Calculated properties

When Bi₁₇Se₂ (space group R3̄m) is calculated with r2SCAN+rVV10, the mass per unit volume is 9.51 g/cc, the decomposition energy ΔE_d (compound minus competing phases) is 14 meV per atom, the cohesive energy of the solid is 2.63 eV/atom and the electronic DOS g(E_F) is 0.22 per eV per atom.
We ran r2SCAN+rVV10 on Ag₂CdGeS₄ (space group I4̄) and found that its mass per unit volume is 4.84 g/cc, its decomposition energy ΔE_d (compound minus competing phases) is 5 meV per atom and its cohesive energy of the solid is 3.43 eV/atom. Experiment gives Ag2CdGeS4 (orthorhombic) a density of 4.827 g/cm³ (calculated from X-ray cell).